Simulation summary

* tetragonal PbTiO3 (P4mm), As on O's site, on the 1b site with 1 Ti neighbours at a mean 1.76 Å: DD-RSH-CAM d_min(As–O), q = +7 1.76 Å, As off-site displacement, q = +7 2.42 Å
* α-quartz germanium(IV) oxide, As-on-O substitution: DD-RSH-CAM d_min(As–O), q = +7 1.65 Å, As off-site displacement, q = +7 2.91 Å, As off-site displacement, q = +5 2.34 Å
* dysprosium sesquioxide (Ia-3, #206), As-on-O substitution: DFT (r2SCAN) d_min(As–O), q = +7 1.74 Å, As off-site displacement, q = +7 2.26 Å